Simulation summary

r²SCAN on HSE06 geometries predicts that arsenic substituting for gallium in gallium mononitride (charge +1, spin 1/2, about C3v symmetry, nucleus: As with 4 N at 1.91 to 2.16 Å, part of the defect, 2.16 Å from the atom with the most spin) (remark: this charge is never the stable one; the isotropic part lacks core polarization; in a test radical the isotropic part was over 25% off the all-electron value) has a ⁷⁵As isotropic hyperfine coupling constant a<sub>iso</sub> of 4157 MHz and a ⁷⁵As dipolar hyperfine coupling A<sub>dip</sub> (A∥ = A<sub>iso</sub> + 2A_dip) of 15.7 MHz.
HSE06 ΔSCF on r²SCAN geometries predicts that an O atom (of a hydroxyl; neighbours Zn at 2.05 Å (which has 4 O), In at 2.21 Å (6 O), Zn at 2.30 Å (5 O); H at 0.996 Å; 1.0 Å from the defect) at interstitial H (charge +1; as a hydroxyl; nearest metals Zn at 2.4 Å, In at 2.7 Å, In at 2.7 Å, Zn at 2.8 Å and In at 2.9 Å) in amorphous In-Zn-O with In:Zn = 2:1 (remark: a learned potential made the glass; includes a lasting rearrangement of the glass; without the cell's charged background, about 0.2 eV higher per unit of positive charge) has an O 1s core-level binding energy shift relative to the O average in the defect-free film of 1.31 eV.
PBE0-D3(BJ) gives the gas-phase reaction PdCp(allyl) + HF → PdCpF + propene a modulus of the imaginary harmonic frequency of the transition structure of 978 cm-1, a d(F-H) of the breaking bond in the transition state of 1.140 angstrom, a d(Pd-C) of the breaking bond in the transition state of 3.308 angstrom, an internuclear distance of the partially formed C-H bond in the activated complex of 1.399 angstrom and an internuclear distance of the partially formed Pd-F bond in the activated complex of 2.107 angstrom.
DD-PBE0 on HSE06 geometries gives a carbon divacancy in 4H-carborundum [P6<sub>3</sub>mc] (4H polytype, charge -1, spin 1/2, on the quasi-cubic site of C and the quasi-cubic site of C, about C1 symmetry, nucleus: Si with 2 C at 2.14 to 2.16 Å and 3 Si at 2.33 to 2.45 Å, 3.91 Å from the atom with the most spin) a spin-up minus spin-down electron count in the atom's Voronoi cell of 0.025 electrons.
r²SCAN+rVV10 predicts that the reaction O-H* + Ru(EtCp)2 → O-Ru(EtCp)* + EtCpH (Ru(EtCp)2 = bis(ethylcyclopentadienyl)ruthenium) at a full inhibitor layer of 2,2,6,6-tetramethyl-3,5-heptanedione (enol) (bound by Hthd + OH* → C11H19O2* + H2O; 1.4 per nm²), less one molecule per cell, on non-crystalline SiO<sub>2</sub> with 4.1 surface OH groups per square nanometer (1.45 nm² cell) (remark: one patch of a glass that a learned potential made; the slab has a lower form) has a Bader net atomic charge of the reacting O at the saddle point of -1.45 e, a Bader net atomic charge of the reacting H at the saddle point of 0.46 e, a Bader net atomic charge of the reacting Ru at the saddle point of 0.74 e and a Bader net atomic charge of the reacting C at the saddle point of -0.20 e.
r²SCAN+rVV10 gives bare Cu(111) following chlorine adsorption, 6.1 × 10¹⁴ cm⁻² Cl added (0.66 nm² cell) a broken back-bond count per simulation cell of 0.0.
transition-state theory on optB88-vdW//r²SCAN+rVV10 gives the reaction MoOCl4 → MoOCl3* + Cl* at a full inhibitor layer of butylphosphonic acid (bound by BuPO3H2 → PC4H10O3* + ½ H2; 5.9 per nm²), less one molecule per cell, on Mo (110), bare (1.54 nm² cell, gas at 10 Pa) (remark: not checked against measurements; each molecule is taken to wait as the bound ion; from a constrained structure, not a true saddle; the adsorbed precursor is ionized, so this holds only at about one per cell; the inhibitors move aside, over an unknown barrier; the reference layer relaxed to a lower form; the top may be a constrained point on the way into the layer; with estimated vibrations) an Arrhenius activation energy for reaction from the adsorbed state (400 °C) of 1.88 eV, a log10(k/s⁻¹) from the adsorbed state at 400 °C of -1.9 and a log10 of the forward rate per site in s⁻¹ at 400 °C, ignoring the reverse reaction of -1.9.
LAK on r²SCAN geometries predicts that an O atom (bonded to 1 In, 1 Ga and 1 Zn; 3.44 Å from the defect) at interstitial H (charge -1; as a hydroxyl; nearest metals Ga at 2.4 Å, In at 2.5 Å, In at 2.8 Å, In at 3.2 Å and Zn at 3.3 Å) in amorphous InGaZnO4 (cooled at 3 K/ps) (remark: such values missed their lab check; a learned potential made the glass; it may ionize in a larger cell; metals trap two of the electrons, and in HSE06 such forms are almost never as stable as charge +1; includes a lasting rearrangement of the glass; the sign means little, as η is near 1) has a C_Q(¹⁷O) of -4.43 MHz.
r2SCAN gives a Zn atom (bonded to 5 O; 2.90 Å from the defect) at interstitial H (charge -1; as H on metal; nearest metals In at 1.9 Å, In at 1.9 Å, Zn at 2.8 Å, Zn at 2.9 Å and In at 3.1 Å) in amorphous In-Zn-O with In:Zn = 5:1 (remark: such values missed their lab check; a learned potential made the glass; usually not the lowest form at this charge; includes a lasting rearrangement of the glass) a QCC C_Q for Zn-67 of -21.1 MHz and an EFG tensor asymmetry of 0.55.
r²SCAN+rVV10 gives the reaction MoO2Cl2 → MoO2Cl* + Cl* at a full inhibitor layer of ethanol (bound by EtOH + OH* → C2H5O* + H2O; 5.9 per nm²) on non-crystalline HfO<sub>2</sub> with 6.7 surface OH groups per square nanometer (1.19 nm² cell) (remark: not checked against measurements; one patch of a glass that a learned potential made) an E<sub>TS</sub> relative to the separated reactants of 0.40 eV, a surface reaction barrier starting from the adsorbed state of 0.94 eV, a transition-state destabilization by the inhibitor (positive if raised), inhibited minus uninhibited surface at their respective best sites of 2.14 eV and a reaction energy from the separated reactants to the adsorbed products of 0.34 eV.
transition-state theory on r²SCAN+rVV10 (no better than guessing on published processes) predicts that the initial uptake of MoCl5 after the inhibitor 3-hexyne (100 Pa; a layer with a one-molecule gap in each cell wherever it stays) on bare Mo(110) vs. β-Si<sub>3</sub>N<sub>4</sub>(0001), σ(OH) = 6.0 nm⁻², σ(NH) = 6.0 nm⁻² (precursor at 10 Pa) (remark: this method missed its lab check on sticking probabilities; first steps on ideal surfaces, not a film's selectivity; the limits are for a further step that takes 1 s or no time; the slab has a lower form; this approach missed its lab check on selectivity; uptake on Mo(110) may be too high; uptake on hydroxylated Si3N4 may be too high) has a lower limit of lg of the ratio of uptake rates, Mo(110) over hydroxylated Si<sub>3</sub>N<sub>4</sub>, at 250 °C of 0.0 and an upper limit of the base-10 logarithm of the rate of uptake on Mo(110) relative to that on hydroxylated Si<sub>3</sub>N<sub>4</sub> at 250 °C of 4.8.
PBEsol predicts that S replacing Sc at the coincidence heterointerface of Al<sub>3</sub>Sc(111) and the Ti-terminated (111) face of TiN (one solute atom per 0.87 nm², matched at 1:4 surface cells, rotated by 0°, TiN strained by -3.4% and -3.4%) (remark: the same calculation in r2SCAN missed its lab check; an idealized interface, with no sites tried inside the TiN; the conductor would break within itself first) has a free-surface minus interface segregation energy per solute atom (Rice-Wang, negative = embrittling), with the solute on the TiN fracture surface of -1.07 eV.
transition-state theory on rev-vdW-DF2//r²SCAN+rVV10 gives the reaction SiMe(NMe2)3 → C7H20N3Si* + H* (by C-H scission; SiMe(NMe2)3 = tris(dimethylamino)(methyl)silane) on bare W(110) (1.13 nm² cell, gas at 10 Pa) (remark: this method missed its lab check on sticking probabilities; a lower path may exist; assumes that the H is carried off; with estimated vibrations) a log10 of net reaction events per site per second at 150 °C, disregarding competing reactions of 4.3, a log10 of net reaction events per site per second at 250 °C, disregarding competing reactions of 4.2, a log10 of net reaction events per site per second at 350 °C, disregarding competing reactions of 4.0 and a log10 of net reaction events per site per second at 450 °C, disregarding competing reactions of 3.2.
r²SCAN on r²SCAN+rVV10 geometries gives a slab model of the monoclinic HfO<sub>2</sub> (-111) surface (P21/c, free-standing, 6 cation layers) (bare, doped with 2 Sc for Hf and 1 O vacancy per 44 Å² cell, dopants in the second cation layer) (remark: the same calculation in r2SCAN+rVV10 missed its lab check) a segregation energy from the film's middle (negative if favorable) of -0.081 eV per Sc.
r²SCAN with semicore states predicts that a Ga atom (bonded to 5 O at 1.91 to 2.14 Å) in amorphous In-Ga oxide (In:Ga = 3:1) (defect-free, quenched sample 4) (remark: such values missed their lab check; a learned potential made the glass) has a ⁷¹Ga C_Q of 25.4 MHz.
PBEsol predicts that a 3-atom ruthenium cluster adsorbed on θ-TaN(0001) whose next N sites are all filled by NH (lowest form found, unreacted with the surface) (remark: the same calculation in r2SCAN+rVV10 missed its lab check; rests on an intact structure that is metastable against reacting with the surface; an idealized termination) has an energy per atom to break the cluster up completely into isolated adatoms on the surface of 0.78 eV, a binding energy of one atom to the rest of the adsorbed cluster, relative to an isolated adatom (positive if bound) of 1.99 eV, a formation energy per atom relative to the bulk metal of 3.32 eV and an average binding energy per atom of the supported cluster, free-atom reference (positive = bound) of 4.44 eV.
HSE06 gives regular silicon-silicon bond near the interface of Si<sub>4</sub>O<sub>5</sub>N<sub>2</sub> on Si(001) (0.1 Å into the amorphous Si4O5N2 from interface 2, total charge 0, reaction: Si-Si + H2 → Si-H + H-Si) (remark: one path at one site in one model; not checked against measurements) an energy of reaction (final minus initial state) of 1.06 eV.
r²SCAN+rVV10 predicts that antipolar orthorhombic (Pbca) ZrO<sub>2</sub> doped with 3.12 cat.% Ba, charge-compensated by oxygen vacancies on 1.56% of the O sites (clamped to the polar phase's (111) plane at +1% biaxial strain, in its own lowest orientation, one quasi-random Zr31BaO63 cell) has a cell volume normalized per cation site of 34.58 Å3 and a mean of the two in-plane normal stresses (positive in tension) of 4.4 GPa.
HSE06 gives Ca-Si co-doped wurtzite AlN with 4.17% Ca and 4.17% Si on the cation sites (stress-free, one quasi-random Al44Ca2Si2N48 cell) (remark: this method missed its lab check) a theoretical band gap E<sub>g</sub> (counting any defect levels) of 4.98 eV.
rev-vdW-DF2//r²SCAN+rVV10 gives the reaction EtOH → OEt* + H* (by O-H scission; EtOH = ethanol) on bare Ru(0001) (1.01 nm² cell) (remark: not checked against measurements) a reaction energy from the separated reactants to the adsorbed products of -1.49 eV.
r²SCAN-D4//ωB97X-D3(BJ) predicts that the fragmentation of gaseous Pt(OAc) into Pt⁻ and OAc upon electron attachment (remark: not checked against measurements) has a reaction threshold energy from thermochemistry at 0 K of 0.83 eV.
r²SCAN+rVV10 gives one CO molecule in organosilicate glass (SiCOH) with CH2 as a quarter of its bridges (modelled as Si32C16O48H32) (at one cell's bottleneck, in a ring of 7 Si, 1 C and 6 O atoms, centred 2.02 Å from the nearest atom of the undisturbed glass, closest contact O to H 2.13 Å, at the transition state) (remark: the glass is a bond-switching model) a rigid-host harmonic ω<sub>max</sub> of the guest of 2170 cm-1, a 2nd highest harmonic normal-mode frequency of the gas species with the glass network fixed of 280 cm-1, a 3rd highest harmonic frequency of the guest (host atoms fixed) of 250 cm-1, a 4th highest harmonic normal-mode frequency of the gas species with the glass network fixed of 210 cm-1 and a 5th highest harmonic normal-mode frequency of the gas species with the glass network fixed of 150 cm-1.
rev-vdW-DF2 gives the band of the C-C stretch of CH3 bonded to C (mixed with the wag of CH2 bonded to C and Si; one mode per cell) at the reacting site after the step Si-H* + Si(nPr)(OMe)3 → Si-Si(nPr)(OMe)2* + MeOH on Si(100)-(2×1) with the dangling bond of each dimer atom saturated by H (1.2 nm² cell) (remark: not checked against measurements; the product may have lower forms) an absolute IR intensity A per cell (E-field perpendicular to the surface) of 0.0 km/mol.
r²SCAN+rVV10 gives a short-circuited RuAl/BaTiO<sub>3</sub>/RuAl (001) heterostructure with Ru-terminated RuAl and with BaTiO<sub>3</sub> in the tetragonal P4mm phase (16 cation planes thick, ending in TiO2 below and BaO above, CsCl-type RuAl strained to fit the film, abrupt single-domain model, polarized away from the top interface, planes counted from the interface that the polarization points away from) (remark: not checked against measurements; the electrode is strained by up to 5.9%) a local density of states at the Fermi energy in cation plane 7 of 0.00068 per eV per cation, a local density of states at the Fermi energy in cation plane 8 of 0.047 per eV per cation, a local density of states at the Fermi energy in cation plane 9 of 0.00058 per eV per cation, a local density of states at the Fermi energy in cation plane 10 of 0.041 per eV per cation, a local density of states at the Fermi energy in cation plane 11 of 0.00056 per eV per cation and a local density of states at the Fermi energy in cation plane 12 of 0.044 per eV per cation.